Calculations on vacancy-ordered double perovskite PdK2Cl6 in Fm-3m, no. 225 with r2SCAN with spin-orbit coupling yield a r2SCAN valence-band split-off energy of 0.069 eV, a r²SCAN spin-splitting energy ΔE at the VBM of 0.000 meV, a Rashba spin-orbit coupling strength at the top of the valence band in r2SCAN of 0.00 eV Å, a spin splitting at the bottom of the conduction band with the r2SCAN meta-GGA of 0.000 meV and a r²SCAN conduction-band-edge Rashba constant of 0.00 eV Å.

Calculations on YCa3Sb3 in C2, no. 5 with r2SCAN with spin-orbit coupling yield a r2SCAN valence-band split-off energy of 0.587 eV, a r²SCAN spin-splitting energy ΔE at the VBM of 11 meV, a Rashba spin-orbit coupling strength at the top of the valence band in r2SCAN of 0.43 eV Å, a r2SCAN share of the spin texture along one axis near the VBM of 95 % and a r²SCAN-calculated overall uniaxial share of spin polarisation at the valence band edge of 84 %.

With r2SCAN with spin-orbit coupling, we obtain for cubic K2CsSb a r2SCAN valence-band split-off energy of 0.484 eV, a r²SCAN spin-splitting energy ΔE at the VBM of 0.000 meV, a Rashba spin-orbit coupling strength at the top of the valence band in r2SCAN of 0.00 eV Å, a spin splitting at the bottom of the conduction band with the r2SCAN meta-GGA of 0.000 meV and a r²SCAN conduction-band-edge Rashba constant of 0.00 eV Å.

With r2SCAN with spin-orbit coupling, we obtain for chalcopyrite-type BeSiP2 a r2SCAN valence-band split-off energy of 0.058 eV, a r²SCAN spin-splitting energy ΔE at the VBM of 0.000 meV, a spin splitting at the bottom of the conduction band with the r2SCAN meta-GGA of 0.000 meV, a r²SCAN conduction-band-edge Rashba constant of 0.01 eV Å and a valley splitting Δv of the valence band edge at the r²SCAN level of 0.000 meV.

Calculations on AlInCu2Te4 in I-4, no. 82 with r2SCAN with spin-orbit coupling yield a r2SCAN valence-band split-off energy of 0.497 eV, a r²SCAN spin-splitting energy ΔE at the VBM of 0.000 meV, a Rashba spin-orbit coupling strength at the top of the valence band in r2SCAN of 0.01 eV Å, a spin splitting at the bottom of the conduction band with the r2SCAN meta-GGA of 0.000 meV and a r²SCAN conduction-band-edge Rashba constant of 0.11 eV Å.

Calculations on ZnSe with r2SCAN with spin-orbit coupling yield a r2SCAN valence-band split-off energy of 0.372 eV, a r²SCAN spin-splitting energy ΔE at the VBM of 0.000 meV, a spin splitting at the bottom of the conduction band with the r2SCAN meta-GGA of 0.000 meV, a r²SCAN conduction-band-edge Rashba constant of 0.00 eV Å and a valley splitting Δv of the valence band edge at the r²SCAN level of 0.000 meV.

Calculations on LiCu3HfSe4 in P-43m with r2SCAN with spin-orbit coupling yield a r2SCAN valence-band split-off energy of 0.032 eV, a r²SCAN spin-splitting energy ΔE at the VBM of 0.000 meV, a spin splitting at the bottom of the conduction band with the r2SCAN meta-GGA of 0.000 meV, a r²SCAN conduction-band-edge Rashba constant of 0.00 eV Å and a valley splitting Δv of the valence band edge at the r²SCAN level of 0.000 meV.

With r2SCAN with spin-orbit coupling, we obtain for AlLiTe2 in I-42d, no. 122 a r2SCAN valence-band split-off energy of 0.831 eV, a r²SCAN spin-splitting energy ΔE at the VBM of 6 meV, a Rashba spin-orbit coupling strength at the top of the valence band in r2SCAN of 0.21 eV Å, a r2SCAN share of the spin texture along one axis near the VBM of 50 % and a spin splitting at the bottom of the conduction band with the r2SCAN meta-GGA of 0.000 meV.

With r2SCAN with spin-orbit coupling, we obtain for InAgTe2 in I-42d, no. 122 a r2SCAN valence-band split-off energy of 0.648 eV, a r²SCAN spin-splitting energy ΔE at the VBM of 2 meV, a Rashba spin-orbit coupling strength at the top of the valence band in r2SCAN of 0.22 eV Å, a r2SCAN share of the spin texture along one axis near the VBM of 50 % and a r²SCAN-calculated overall uniaxial share of spin polarisation at the valence band edge of 50 %.

Calculations on TaRhSn in F-43m with r2SCAN with spin-orbit coupling yield a r2SCAN valence-band split-off energy of 0.078 eV, a r²SCAN spin-splitting energy ΔE at the VBM of 0.000 meV, a Rashba spin-orbit coupling strength at the top of the valence band in r2SCAN of 0.00 eV Å, a spin splitting at the bottom of the conduction band with the r2SCAN meta-GGA of 0.000 meV and a r²SCAN conduction-band-edge Rashba constant of 0.04 eV Å.